Calculated properties

trigonal Cd5ZnSe3Te3 in P3m1 | PET-MAD-S 1.6 (machine-learned potential) | lowest optical phonon at the zone centre (negative if imaginary): 18.29 cm⁻¹
HgF in I4/mmm, at 1.5 GPa | vdW-DF-cx | lowest optical phonon at the zone centre (negative if imaginary): 45.08 cm⁻¹
orthorhombic BaCuSi2 in Cmcm | r2SCAN | lowest optical phonon at the zone centre (negative if imaginary): -97.53 cm⁻¹
NiTlS in C2/m | HSE06 (remark: doubtful: it relaxed to a cell whose proportions differ from the given one's by over 8%) | lowest optical phonon at the zone centre (negative if imaginary): 36.87 cm⁻¹